At the rev-vdW-DF2 level, CH2CCH adsorbed on the (010) surface of NiSi with mixed Ni/Si termination (lattice parameters b < a < c) (remark: this method missed its lab check) shows a formation energy referenced to gas-phase CH4 and H2 of 2.53 eV.

According to LDA on r2SCAN+rVV10 geometries, a free-standing (-111) slab of monoclinic (P21/c) HfO2 with 6 cation layers (2×1 cell, bare, doped with 1 Si for Hf per 87 Å² cell, dopants in the outermost cation layer) (remark: the same calculation in r2SCAN+rVV10 missed its lab check) has a dopant segregation energy referenced to the film's central layers (negative when segregation is favoured) of -1.234 eV per Si.

At the r2SCAN+rVV10 level, the etch step (*Ge)2(*GeH)GeH + F(g) → (*Ge)2(*GeH)Ge• + HF(g) (F• taking H) on germanium (100) surface in the 2×1 reconstruction with one hydrogen atom at each end of every dimer (1.28 nm² cell) shows a change in outward dipole moment per cell after the reaction step and removal of any gaseous product, relative to the surface before the step of -0.02 e Å.

At the PBEsol level, the ledge along [1-11] on the (110)-oriented surface of tungsten disilicide (WSi2) (C11b structure, unreconstructed, one layer high, from the vicinal (2 1 -1) surface with terraces 5.9 Å wide, third lowest-energy edge termination in PBEsol at midway chemical potentials, whose least coordinated atom is W with 5 neighbours, with 1 fewer Si atom per period than the crystal and its terraces would have, for the W atom with 5 neighbours within 3.13 Å) shows a z − z_bulk (z along the outward normal of the vicinal surface) of -0.20 Å, a mean bond strain with respect to the bulk crystal of -3.8 % and a centroid of the occupied d-projected DOS with respect to EF of -2.06 eV.

According to r2SCAN + one-dimensional multiphonon theory with HSE06 coupling, a germanium-for-silicon substitution (Ge_Si) in beta-silicon nitride (P6_3/m) (net spin 0 μB at charge 0 and 1 μB at charge -1) (remark: one charge is never the lowest (negative U); from an extrapolated curve; such values missed their lab check badly, and real capture can be far faster) has a direct MPE electron capture cross section at room temperature (initial charge 0) of 1.7e-18 cm².

At the CCSD(T)//ωB97X-D3(BJ) level, the gas-phase dissociative electron attachment e⁻ + PO2(OH) → PO(OH) + O⁻ (remark: not checked against measurements) shows a thermodynamic energy threshold E_thr at 0 K of 3.52 eV.

At the r2SCAN+rVV10 level, the reaction Si-O + HCl → Si-Cl + H-O of one molecule with one Si-O bond in organosilicate glass (SiCOH) with one methyl group to each Si (modelled as Si22C22O33H66) (at one 1.65 Å bond picked for a low product, with the attacked Si bonded to 3 O and 1 C, and the leaving O to 2 Si at an angle of 128° to the bond, before the molecule comes) (remark: the glass is a bond-switching model) shows a q_Bader(attacked Si) of 3.14 e and a Bader charge of the leaving oxygen of -1.64 e.

At the r2SCAN ΔSCF level, a carbon interstitial defect (C_i) in aluminum nitride (AlN) (charge -2, atom: C with 1 N at 1.54 Å and 4 Al at 1.80 to 2.01 Å, part of the defect) (remark: such values missed their lab check) shows a C 1s binding energy minus that of carbon substituting for nitrogen in charge state -1 of -0.07 eV, a C 1s initial-state CLS vs. C_N (q = -1) of -0.18 eV and a final-state contribution to the C 1s core-level shift relative to C on the N site in charge state -1 of 0.11 eV.

According to r²SCAN, an O atom (bonded to 1 In, 2 Ga and 1 Zn; 3.00 Å from the defect) at an O vacancy (charge 0; the missing O was bonded to 3 In and 1 Zn; nearest metals In at 1.8 Å, In at 2.0 Å, Zn at 2.1 Å, In at 2.6 Å and Ga at 3.3 Å) in amorphous phase of In-Ga-Zn-O with 2:1:1 cation stoichiometry (remark: not checked against measurements; a learned potential made the glass; with the core hole its sign may differ) has an initial-state contribution to the O 1s binding energy shift from the average over O atoms in the defect-free film of 0.72 eV and an O 1s binding energy shift without final-state effects, relative to the same atom in the absence of the defect of 0.19 eV.

At the ωB97M-V/C-PCM//B3LYP-D4 level, the aqueous cleavage of the Si-O bond of Si(CH3)-O at a corner of the cage Si4O6, whose other corners bear H (a cluster model of a low-k organosilicate) by HF (3 further explicit waters, etchant at 1 mol/L, associative path) (remark: this method missed its lab check) shows a G(reactant complex) − G(separated reactants) at 25 °C of 37.5 kJ mol⁻¹, a Gibbs free energy of the first transition state (Si-F bond formation and H transfer) relative to the separated reactants at 25 °C of 64.2 kJ mol⁻¹, a Gibbs free energy change for forming the intermediate adduct from the separated reactants at 25 °C of 66.6 kJ mol⁻¹ and a ΔG of the product complex vs. separated reactants (25 °C) of -46.2 kJ mol⁻¹.

According to HSE06-D3(BJ)//r2SCAN+rVV10, benzaldehyde adsorbed on amorphous HfO2 with 6.7 OH per nm² (1.19 nm² cell) (remark: not checked against measurements; one patch of a glass that a learned potential made) has a molecular ΔE_ads (negative for binding) of -1.47 eV.

At the r2SCAN+rVV10 level, the reaction 1/2 Br2(g) → Br(surface) on initially bare Si0.5Ge0.5(100), with buckled dimers (p(2×2)), after adsorbing 6.5 Br per nm² (1.23 nm² cell) (remark: this method missed its lab check on metals; one random arrangement of the alloy) shows an average ΔE of reaction over the coverage range from zero to the present coverage of -2.20 eV and an average reaction energy from 4.9 per nm² to this coverage of -2.18 eV.

According to r2SCAN+rVV10, the coincidence interface of Cu(111) with O-terminated α-quartz SiO2(0001) (matched at 4:1 surface cells, rotated by 0°, SiO2 strained by 2.8% and 2.8%) (remark: not checked against measurements; an idealized interface; the bare oxygen-rich face may have a lower form; the clean interface may be only metastable) has a work of cleaving inside the Cu, leaving its interfacial layer attached of 3.70 J/m^2.

At the DD-PBE0 level, vacant O site in amorphous In–Zn oxide (In:Zn = 2:1) (168-atom sample no. 8, Fermi level at the conduction band minimum, against ½O2) (remark: a learned potential made the glass; not checked against measurements; the highest saddle's energy is only estimated; corrected for the glass's own relaxation) shows a ΔEf(min) + ΔEm(long-range) for charge state +2 of 3.15 eV.

At the r2SCAN+rVV10 level, the etch step (*O)3Si(NH2) + HF(g) + NH3(g) → (*O)2SiF(NH2) + *OH + NH3(g) (HF breaking the Si-O back bond, with NH3 as the proton's relay) on α-cristobalite SiO2(101) with 4.9 NH2 per nm² (1.63 nm² cell) (remark: the surface is metastable, as it has a lower form) shows a change in outward dipole moment per cell after the reaction step and removal of any gaseous product, relative to the surface before the step of -0.29 e Å.

At the rev-vdW-DF2 level, CCCC* → 2 C2* on Al-terminated Al3Ta(110) shows a dTS(C–C) of the breaking bond of 2.07 Å, a TS imaginary mode frequency with a frozen slab (absolute value) of 435 cm^-1, a net QTAIM charge on the adsorbate in the transition state of -4.61 e and a ΔZPE‡ (forward) of -0.06 eV.

According to rev-vdW-DF2, the reaction Ti(N(CH3)2)3Cp(g) + 4 AlH3(N(CH3)3)(g) → Al3Ti(s) + AlCp(g) + 4 N(CH3)3(g) + 3 HN(CH3)2(g) + 9/2 H2(g) (remark: this method missed its lab check, putting depositions too far uphill) has a reaction energy from total electronic energies of 1.50 eV, a reaction free energy at 200 °C with each gas at 1 bar of -3.17 eV, a reaction free energy at 300 °C with each gas at 1 bar of -4.13 eV and a reaction free energy at 400 °C with each gas at 1 bar of -5.09 eV.

According to ωB97M-V/SMD//B3LYP-D4, the aqueous cleavage of the Ga-Sb bond of GaCl2(H2O)-SbH2 (a cluster model of GaSb) by OH⁻ (3 further explicit waters, etchant at 1 mol/L, hydrolysis) (remark: this method missed its lab check; the change with temperature is unreliable; the metal has fewer neighbors than in many solids, so may react far more easily than its film; the metal may hold too few waters; ωB97M-V's barriers on metals are below measured ones) has a maximum Gibbs energy rise from the reactants or any minimum to a later transition state at 80 °C of 172.0 kJ mol⁻¹ and a lg(k/s⁻¹) per bond from Eyring theory at 80 °C and c(etchant) = 1 mol/L of -12.6.

At the r2SCAN+rVV10 level, lutetium-doped Hf0.5Zr0.5O2 in the polar Pca2_1 phase, Lu on 18.8% of cation sites with compensating V_O on 4.69% of O sites (stress-free, one quasi-random Hf13Zr13Lu6O61 cell) (remark: the polar phase is strongly distorted) shows an effective coordination of Lu atoms of 6.7, a mean bond length around Lu of 2.260 Å, an effective coordination of Hf atoms of 6.5, a mean bond length around Hf of 2.124 Å, an effective coordination of Zr atoms of 6.5 and a mean bond length around Zr of 2.136 Å.

According to r²SCAN, an O atom (bonded to 2 Ga and 2 Zn; 2.79 Å from the defect) at interstitial H (charge +1; as a hydroxyl; nearest metals Ga at 2.3 Å, Zn at 2.5 Å, In at 2.6 Å, In at 2.9 Å and Ga at 2.9 Å) in amorphous phase of In-Ga-Zn-O with 1:3:6 cation stoichiometry (remark: not checked against measurements; a learned potential made the glass; without the cell's charged background, about 0.2 eV higher per unit of positive charge; with the core hole its sign may differ) has an initial-state contribution to the O 1s binding energy shift from the average over O atoms in the defect-free film of -0.50 eV and an O 1s binding energy shift without final-state effects, relative to the same atom in the absence of the defect of 0.02 eV.

According to PBEsol on HSE06 geometries, an O vacancy with added 2 H (charge +4; 0.3 Å into the amorphous In2O3 from the interface; nearest its centre are O at 1.7 Å, Hf at 1.9 Å and O at 2.0 Å) in a stack of amorphous HfO2/amorphous In2O3 heterostructure (remark: atoms' shifts narrowly missed their lab check; one small model of the interface; includes a wider rearrangement of the stack; atoms move off their sites; the passivant doesn't stay bonded at the defect) has a defect-induced initial-state ΔEB(O 1s) for one atom at a distance of 1.7 Å from the defect center of 0.68 eV, a defect-induced initial-state ΔEB(Hf 4f) for one atom at a distance of 1.9 Å from the defect center of 0.41 eV, a defect-induced initial-state ΔEB(O 1s) for one atom at a distance of 2.0 Å from the defect center of 0.85 eV, a defect-induced initial-state ΔEB(In 3d) for one atom at a distance of 2.5 Å from the defect center of 0.52 eV, a defect-induced initial-state ΔEB(O 1s) for one atom at a distance of 2.5 Å from the defect center of 0.49 eV and a defect-induced initial-state ΔEB(O 1s) for one atom at a distance of 2.6 Å from the defect center of 1.57 eV.

At the rev-vdW-DF2 level, the reaction MoCp(CO)2(NO)* → Mo(cyclo[CCHCHCHCH])(CO)2(NO)* + H* on Mo(110) precovered with 1.7 (Cp) per nm² (1.75 nm² cell) (remark: this method missed its lab check on clean surfaces' barriers; the barrier may be too high, as the path starts above the reactants' lowest state; the clean surface's value is doubtful) shows a ΔETS relative to the clean surface (gas-phase reference for both) of 0.17 eV.

According to r²SCAN, antipolar Pbca-ZrO2 with 9.38% of the host cations replaced by magnesium and 4.69% of the oxygen sites left vacant to compensate (stress-free, one quasi-random Zr29Mg3O61 cell) (remark: not checked against measurements; a more distorted form of the stress-free polar phase is lower) has a relative energy (polar Pca2_1 phase = 0) of -13.9 meV per formula unit.

According to PBE0-D3(BJ) on r2SCAN+rVV10 geometries, the reaction Si-O + H2O → Si-OH + H-O of one molecule with one Si-O bond in vitreous La2Si2O7 (at one 1.62 Å bond picked for a low product, with the attacked Si bonded to 4 O, and the leaving O to 1 Si and 2 La at angles of 100° and 145° to the bond) (remark: barely checked against measurements; a learned potential made the glass; other bonds change too; probably about 0.2 eV too low, to judge by coupled cluster on molecules; the search is unsure in glasses with a metal; a higher saddle may lie on the way) has an energy of the transition state with respect to the separated reactants (free molecule and glass) of 0.69 eV.